At the r²SCAN ΔSCF on r²SCAN+rVV10 geometries level, a surface Al atom (bonded to 3 O, and to C of the adsorbate; 0.6 Å above the adsorbate-free surface's top heavy atom) beside reacted AlHMe2 (split into CH3Al (on O), H (on Al) and CH3 (on Al)) on pristine α-Al2O3(0001) (coverage 0.73 per nm²) (remark: its lab check passed, but had no case like this; its calibration, in a metal, may not carry over; other products may be lower) shows a binding energy Eb of the aluminum 2p3/2 level with respect to the vacuum level of the surface without adsorbates (calibrated to one measured line) of 77.56 eV.